Within r2SCAN+rVV10, tetragonal SrMoO4(001) grown on tetragonal SrWO4(001) is found to have a work of separation (WoS) of 1.36 J m-2, a minimum interfacial distance of 2.56 Å and an interface dipole of 0.00522 eV. cubic La(111)/hexagonal WSe2(0001) was studied in r2SCAN+rVV10 with HSE06 band edges (remark: this method failed a lab check: a barrier's change between two metals on one substrate), where its n-type Schottky barrier equals 0.727 eV and its p-type Schottky barrier equals 0.688 eV. Within r2SCAN+rVV10, a vertical PbI2/SnS heterostructure of monolayers is found to have an E_bind of 12.2 meV/Å^2, a d_int of 3.56 Å and an interface dipole of -0.0729 eV. Within r2SCAN+rVV10, β-WP2(010) grown on cubic LuPd(110) is found to have a work of separation (WoS) of 2.24 J m-2, a minimum interfacial distance of 2.36 Å and a Φ(WP2) − Φ(LuPd) of 1.41 eV.